Formula  Space group  Functional  Remark  Largest principal hole effective mass (HSE06) [m0]
Ca<sub>3</sub>VN<sub>3</sub> (calcium vanadium nitride)  Cmcm  HSE06  or more  50
In<sub>5</sub>AgSe<sub>4</sub>S<sub>4</sub>  P-42m  HSE06  or more  50